Q: What does DFT (PBEsol) give for SnGe$_{2}$SiS$_{8}$ [P2]?
A: The energy of formation is -0.42 eV/atom.

Q: What does DFT (r2SCAN) give for the (001) surface of Fe2Al [I41/amd] (16.7 Å film)?
A: The work function is 4.59 eV.

Q: What does DFT (r2SCAN) give for La$_{7}$Bi$_{3}$N$_{2}$ [I4/mmm]?
A: The lattice constant a is 5.068 Å and the lattice constant c is 27.09 Å.

Task: estimate the hybrid DFT (HSE06) result for Zr$_{3}$VIn$_{2}$C$_{2}$(11$\bar{2}$0) [P3m1] (6.5 Å thick film).
Answer: calculated band gap 0.00 eV

Task: estimate the r2SCAN+SOC result for a neutral lanthanum-on-iridium antisite defect (site 3 of 3) in La$_{2}$Ir$_{4}$RhGe$_{3}$ [P$\bar{4}$m2] (30-site supercell).
Answer: density of states within about 0.4 eV of the Fermi level 0.535 states/eV per atom

Q: What does hybrid DFT (HSE06) give for oxygen substituting for nitrogen (next to 1 In and 3 Zn) in Zn$_{3}$In$_{2}$Ge$_{3}$N$_{8}$ [Cmm2] (substitution level 1/16)?
A: The density of states within about 0.4 eV of the Fermi level is 0.065 states/eV per atom.

Task: estimate the r2SCAN+rVV10 result for vanadium substituting for titanium in HfTiSe$_{3}$Te [P2$_{1}$/m] (substitution level 1/4) (remark: doubtful: it includes the strain energy of another functional's geometry).
Answer: substitution energy 1.55 eV

Task: estimate the DFT (PBEsol) result for Y$_{4}$Au$_{6}$SiGe [Fmm2].
Answer: volume 20.4 Å³/atom